First-principles data

Calculations on ordered AlIn0.5Ga0.5O3 (10-10) in P-3m1 (10.9 Å film) with revPBE yield a computed smallest direct gap of 1.889 eV.

With r2SCAN meta-GGA, we obtain for NaLaOSe (11-20) in R3m (10.0 Å film) a computed smallest direct gap of 2.245 eV.

Calculations on cotunnite-type CaH2 with GGA-PBE yield a computed smallest direct gap of 3.737 eV.

Calculations on Bi2O2Se in I4/mmm with HSE06@PBE yield a computed smallest direct gap of 2.056 eV.